PdInCl6 (P-1)
functional: PBEsol
calculated band gap: 0.00 eV

triclinic C4H12F4O2Se2Sn2 (P-1), at 1.5 gigapascals
functional: PBEsol+D3(BJ)
calculated band gap: 3.59 eV

trigonal titanium tin oxide TiSn2O6 (P-31m), in the unit cell of ZrSn2O6
functional: DSH
calculated band gap: 4.43 eV

rhombohedral Mg-Zr-Pt-Zn compound MgZr2Pt4Zn (R-3m), R-3m site ordering, fraction of unlike pairs = 50%
functional: HSE06
calculated band gap: 0.00 eV

tetragonal Co-Pt-Ni-Al compound CoPtNi3Al5 (I4mm), +1.5% (001) biaxial strain
functional: PBEsol
calculated band gap: 0.00 eV

Mg2Mn4Se4TeS (Cm)
functional: HSE06
calculated band gap: 2.07 eV

tetragonal PbAg2SiO4 (I-4), at 8 gigapascals
functional: PBE0
calculated band gap: 3.22 eV

monoclinic CuGe2As3 (Cc)
functional: PBEsol
calculated band gap: 0.00 eV

Ta2WB6 (R-3m), +2% uniaxial strain along [11-20], other dimensions held
functional: WC
calculated band gap: 0.00 eV

CuInBr4 (C2/m), -1.2% biaxial strain in the (100) plane
functional: GLLB-SC
calculated band gap: 2.18 eV

tetragonal ordered Si0.5Ge0.5S2 (I-4)
functional: HSE06
calculated band gap: 3.71 eV

V2RhPd (P4/mmm)
functional: HISS
calculated band gap: 0.00 eV